DFT results

Hf2SeTe3 (Pm), sheet, 3 layers / LDA / electron work function: 5.09 eV
tetragonal BaO2 (I4/mmm), Zr substituting for Ba, 1 in 16 / HSE (remark: doubtful: the cells may differ in a second way, such as a distortion that only some of them made, so their differences needn't come from the stated change) / substitutional energy: -1.89 eV
WSSe (Pnma), sheet, 2 layers / r2SCAN+D3(BJ) / hole eff. mass (directional harmonic avg.): 1.072 m0
C15 V2Ta, Nb_Ta, 1 in 8 / r²SCAN / substitutional energy: 0.20 eV
indium gallium aluminum phosphide InGaAl2P4 (#121) / r²SCAN / unit-cell parameter a: 5.585 Å / cell length c: 11.10 Å
Y-Ga-Sn compound Y5Ga2Sn (#69), Sb_Sn, 1 in 4 / HISS / D(E) averaged from about 0.4 eV below to about 0.4 eV above EF: 0.627 states/eV per atom
Ba4Ag2O (P21/m), neutral Ag vacancy (site 1 of 2), 28-atom cell, from the pure elements / r²SCAN / E_form: 0.43 eV
W3TaSe6Te2 (#156), Cl_Se (site 6 of 6), 1 in 18 / HSE06+D3(BJ) / substitutional energy: 1.35 eV
Nb2Rh2In (I4/mmm) / GGA-PBEsol / atomic volume: 16.5 Å³ per atom
sodium lithium silver iodide NaLi2AgI4 (#121), (100) slab, 9.9 Å film / GGA-PBEsol / γ_surf: 0.30 J m-2
yttrium aluminum nitride YAl3N4 (#221) / LC-ωPBE (remark: doubtful: it includes the strain energy of another functional's geometry) / mixing energy relative to YN and AlN in the Fm-3m structure: 514.8 meV per atom
magnesium zinc sulfide MgZn3S4 (#215), Bi_S, 1 in 16 / GGA-PBEsol / total spin moment per cell: 0.998 μ_B / maximum local spin moment: 0.318 μ_B